{"compound": "Si2N2O on (001)-oriented Si", "system": "N atom (bonded to 4 Si at 1.84 to 1.88 Å; 1.8 Å from the defect's centre; 2.9 Å into the amorphous Si2N2O from the interface) at a Si dangling bond (backed by two N and one O) (charge +1; 3.6 Å into the amorphous Si2N2O from the interface) in a stack", "method": "r²SCAN ΔSCF on HSE06 geometries", "remark": "atoms' shifts narrowly missed their lab check; one small model of the interface", "N 1s chemical shift relative to the same atom in the absence of the defect [eV]": 1.98}
{"compound": "single Mn adatom on clean Si(100)-p(2×2) with buckled dimers", "method": "PBEsol", "remark": "the same calculation in r2SCAN+rVV10 missed its lab check on metal adatoms; the adatom is metastable, as it's lower once it enters or rearranges the surface; functionals disagree on its spin", "adatom adsorption energy, E_ads = E(slab+atom) − E(slab) − E(atom) [eV]": -3.614}
{"compound": "free-standing ZrO2 slab (parent phase: monoclinic P21/c, orientation: (-111), cation layers: 6)", "system": "with 2 H2O taken up on each face, doped with 1 La for Zr and 1 interstitial H per 44 Å² cell, dopants in the outermost cation layer", "method": "PBEsol on r²SCAN+rVV10 geometries", "remark": "not checked against measurements", "solution energy relative to hexagonal La2O3, H2O and monoclinic ZrO2 [eV per La]": -0.744}
{"compound": "V-doped SiGe (F-43m, 3.7×10²⁰ cm⁻³, 1.56% of Ge sites substituted)", "system": "ordered alloy, neutral dopants in a periodic supercell, undoped r2SCAN lattice parameters, without SOC", "method": "r²SCAN", "remark": "not checked against measurements", "band center of the minority-spin V d impurity band in the conduction band relative to E_VBM [eV]": 1.83, "minority-spin V d conduction-band level bottom above the VBM [eV]": 1.41, "upper edge of the minority-spin V d resonance in the conduction band relative to the VBM [eV]": 2.25, "electron filling of the minority-spin vanadium d level within the conduction band [%]": 0.0, "share on V of the minority-spin V d level in the conduction band [%]": 32}
{"compound": "gaseous PBr", "system": "name: phosphorus monobromide", "method": "G0W0@ωB97X-D3(BJ)//ωB97X-D3(BJ)", "remark": "not checked against measurements", "vertical ionization energy from occupied level 7 (counted from the HOMO, degenerate levels as one) [eV]": 19.1, "vertical ionization energy from occupied level 8 (counted from the HOMO, degenerate levels as one) [eV]": 25.2}
{"compound": "non-crystalline Ga2O3", "system": "Ga atom (bonded to 4 O; to 5 O without the defect; 2.49 Å from the defect) at an O vacancy (charge +2; the missing O was bonded to 3 Ga; nearest metals Ga at 1.6 Å, Ga at 2.5 Å, Ga at 2.7 Å, Ga at 3.2 Å and Ga at 3.3 Å)", "method": "r²SCAN", "remark": "not checked against measurements; a learned potential made the glass; without the cell's charged background, about 0.2 eV higher per unit of positive charge; with the core hole its sign may differ", "Ga 1s BE shift (initial state only) vs. mean Ga BE of the defect-free film [eV]": 0.41, "initial-state Ga 1s core-level binding energy shift relative to the same atom in the defect-free structure [eV]": 0.60}
{"compound": "Si-N bond breaking by aqueous N(CH3)4⁺/OH⁻ etchant in the Si nitride model cluster Si(NH2)(OH)2-NHSiH3", "system": "microsolvated by 3 additional H2O, c(preassociated etchant) = 1 mol/L, associative path", "method": "PBE0-D3(BJ)/SMD//B3LYP-D4", "remark": "this method missed its lab check; probably overstates the barrier, as another protonated group would leave first; ωB97M-V's Si-N barriers are far below those from measured etch rates", "Gibbs free energy of activation ΔG‡ at 25 °C for the greatest climb from the reactants or any previously reached minimum [kJ/mol]": 59.5, "lg(k/s⁻¹) per bond from Eyring theory at 25 °C and c(preassociated etchant) = 1 mol/L": 2.4}
{"compound": "zircon (ZrSiO4)", "system": "F(O)-La(Zr) complex, charge +1, spin 1/2, about C1 symmetry, nucleus: O with 1 Si at 1.66 Å and 2 Zr at 2.21 to 2.30 Å, 2.26 Å from the atom with the most spin", "method": "HSE06", "remark": "the defect's images may have set the spin's place; the sign means little, as η is near 1", "e²qQ/h for ¹⁷O [MHz]": 4.23, "ηQ": 0.95}
{"compound": "HCHO* → CH2* + O* on Ir(111) with 2.5 Me-amd per nm²", "system": "1.61 nm² cell, Me-amd: N,N'-dimethylacetamidinate", "method": "harmonic transition-state theory on r²SCAN+rVV10//rev-vdW-DF2", "remark": "the same calculation in rev-vdW-DF2 missed its lab check on clean surfaces' barriers", "lg(k_fwd/s⁻¹) at 200 °C": 1.4, "lg(k_fwd/s⁻¹) at 300 °C": 3.4, "lg(k_fwd/s⁻¹) at 400 °C": 4.8, "log10 kb (s⁻¹ per site, unit coverages) at 300 °C": 2.3}
{"compound": "reaction AlCpI* → AlI* + (Cp)* on Al/Cu-terminated η2-CuAl(001) (axes b < c < a)", "method": "RPBE//rev-vdW-DF2", "remark": "an adsorbate has partly split; the saddle has no imaginary mode on a rigid slab", "transition-state energy relative to the adsorbed reactant [eV]": 0.67}
{"compound": "4H-silicon carbide", "system": "complex formed by a B-for-C substitution and a vanadium-for-Si substitution, 4H polytype, charge -1, spin 1/2, on the quasi-cubic site of C and the quasi-cubic site of Si, about Cs symmetry, nucleus: B with 3 Si at 1.92 to 1.93 Å and 1 V at 2.00 Å, part of the defect, 2.0 Å from the atom with the most spin", "method": "r²SCAN on HSE06 geometries", "remark": "a mean over unlike nuclei or directions; sensitive to the k-mesh; in a test radical the isotropic part was over 25% off the all-electron value", "isotropic ¹¹B hyperfine coupling constant [MHz]": -21.6, "dipolar hyperfine coupling T of ¹¹B (A∥ = a_iso + 2T) [MHz]": 1.71}
{"compound": "dimerized Ge(100)-(2×1) slab with one Ge–SH and one Ge–H bond per dimer (all Ge–SH on the same side of the row)", "system": "band of the S-H stretch of SH bonded to Ge (mixed with the S-H stretch of weakly hydrogen-bonded SH bonded to Ge; 2 modes per cell) at the reacting site before the step S-H* + Hf(NMe2)4 → S-Hf(NMe2)3* + HNMe2, simulation cell of 1.3 nm²", "method": "PBEsol", "remark": "not checked against measurements; rough, from few k-points", "infrared intensity per cell, sum of the two in-plane polarizations [km/mol]": 7.0}
{"compound": "Nb_4 on clean rutile TiO2(110)", "system": "lowest-energy isomer identified, without surface reaction", "method": "rev-vdW-DF2", "remark": "the same calculation in r2SCAN+rVV10 missed its lab check; rests on an intact structure that is metastable against reacting with the surface; the program warned about an electronic state; a cluster changed between flat and heaped in this method; depends on the slab's thickness", "Eb/n relative to isolated gas-phase atoms (positive = bound) [eV]": 6.12}
{"compound": "non-crystalline InGaZnO4", "system": "metal with a share of the trapped electrons at an O vacancy holding one H (charge -1; with two electrons trapped on metals)", "method": "r²SCAN ΔSCF", "remark": "not checked against measurements; a learned potential made the glass; without the cell's charged background, about 0.2 eV higher per unit of positive charge; some sites may ionize in a larger cell; some sites aren't minima in HSE06; some sites include a lasting rearrangement of the glass; most sites are probably less stable than at charge +1", "Ga 2p XPS binding-energy shift from the element's average in the defect-free film (mean over 36 Ga-occupied sites) [eV]": -0.57, "lower end of the range of Ga 2p binding-energy shifts ΔEb at 36 Ga sites (zero at the Ga mean of the film without defects) [eV]": -1.14, "highest Ga 2p core-level shift among 36 Ga sites, relative to the mean Ga 2p binding energy of the defect-free film [eV]": -0.01}
{"compound": "silicon carbodiimide nitride", "space_group": "Aea2", "system": "Cd(C) defect", "method": "HSE06", "remark": "the host's gap may be too narrow", "(0/2-) CTL above the VBM [eV]": 3.47, "(0/2-) CTL below the CBM [eV]": 2.32}
{"compound": "a-SiO2 with 4.1 surface OH sites per nm²", "system": "band of the bend of OH bonded to Si (mixed with the Si-O stretch of OH bonded to Si; motion of the slab's own bonds; the 2nd highest in wavenumber of 3 such; one mode per cell) at the reacting site before the step O-H* + O-Si(nPr)Cl2* → (O)2Si(nPr)Cl* + HCl (earlier: Si(nPr)Cl3 binds at O-H and loses Cl as HCl), simulation cell of 1.5 nm²", "method": "r²SCAN+rVV10", "remark": "such values missed their lab check in r2SCAN+rVV10; one small patch, and a learned potential made the glass", "harmonic vibrational wavenumber ν̃ [cm-1]": 973}